First-principles data

compound & system & theory & monoclinic angle [degrees] & volume per cation site [Å³] \\
\hline
yttrium and fluorine co-doped monoclinic Hf0.5Zr0.5O2 (P21/c) with cation-site and anion-site dopant fractions of 12.5% and 6.25% respectively & stress-free, one quasi-random Hf14Zr14Y4O60F4 cell & r2SCAN+rVV10 & 99.2 & 35.52 \\
P21/c HfO2 with 6.25% of the cations replaced by Si and 6.25% by Sn & stress-free, one quasi-random Hf28Si2Sn2O64 cell & r2SCAN+rVV10 & 98.6 & 34.04 \\